{"compound": "BaCaSi", "space_group": "Pnma", "system": "(010) surface, 10.0 Å film", "method": "HSE06 hybrid DFT", "E_vac − E_CBM [eV]": 2.02}
{"compound": "Mg5Ag6Cd", "space_group": "C2/m", "method": "HSE06 hybrid DFT", "average volume per atom [Å3/atom]": 18.5}
{"compound": "Cu10In5B5As2S18", "space_group": "P1, no. 1", "system": "middle impurity pair", "method": "r2SCAN meta-GGA", "calculated max. energy gap near E_F [eV]": 1.161, "calculated HOMO-LUMO energy gap ΔE_HL [eV]": 0.050}
{"compound": "monoclinic NbTe2", "system": "Cd substitutional on Nb (site 2 of 2), substitution level 1/9", "method": "HSE06 hybrid DFT", "substitutional energy [eV]": 2.44}
{"compound": "Sr2Pt3AuGe4", "space_group": "P-4m2, no. 115", "method": "GGA-PBEsol", "N(E) within ~0.4 eV of E_F [states/eV per atom]": 0.439}
{"compound": "Hf6AgSb2(10-10) slab", "space_group": "P-62m, no. 189", "system": "13.3 Å slab", "method": "HSE12s", "calculated energy band gap [eV]": 0.00}
{"compound": "Y5InTe4(100) slab", "space_group": "I4/m, no. 87", "system": "9.6 Å slab", "method": "mTASK", "E_vac − E_F [eV]": 2.26}
{"compound": "BeCu2SiSe4", "space_group": "Amm2, no. 38", "method": "HSE06 hybrid DFT", "remark": "doubtful", "calculated energy band gap [eV]": 0.24}
{"compound": "Rb2Mn3S4", "space_group": "Ibam", "method": "DFT-LDA", "remark": "not the ground state", "highest spin magnetic moment among all atomic sites [μ_B]": 4.701}
{"compound": "Ca2BiO4", "space_group": "Fd-3m", "system": "neutral Ca vacancy, 56-atom cell, from the pure elements", "method": "MACE-MPA-0 (machine-learned potential)", "formation energy E_f [eV]": 7.19}
{"compound": "Al9NiPt5", "space_group": "R3, no. 146", "method": "GGA-PBEsol", "formation energy [eV per atom]": -0.92}
{"compound": "InAl3PSb3", "space_group": "Pmm2", "system": "neutral Sb vacancy (site 2 of 3), 32-atom cell", "method": "PBEsol+D3", "total magnetization of the cell [μ_B]": 0.926, "highest spin magnetic moment among all atomic sites [μ_B]": 0.193}
{"compound": "Pb4SnSe5", "space_group": "Immm, no. 71", "method": "GGA-PBEsol", "min. optical phonon freq. at Γ (imag. as negative) [cm-1]": 16.15}
{"compound": "NiAuSnSb", "space_group": "P3m1, no. 156", "method": "GGA-PBEsol", "remark": "without LO-TO splitting", "highest phonon wavenumber at q = 0 (without LO–TO splitting) [cm-1]": 216}
{"compound": "KInSe(100) slab", "space_group": "Cmcm, no. 63", "system": "12.1 Å slab", "method": "r2SCAN meta-GGA", "mean nearest-neighbour distance [Å]": 2.827, "z_max − z_min of the slab's atomic positions [Å]": 12.70, "min. internuclear distance [Å]": 2.585}
{"compound": "SrCuAs", "space_group": "P63/mmc", "system": "(11-20) surface, 6.3 Å film", "method": "DFT-LDA", "remark": "doubtful: it includes the strain energy of another functional's geometry", "surface formation energy [J/m2]": 1.10}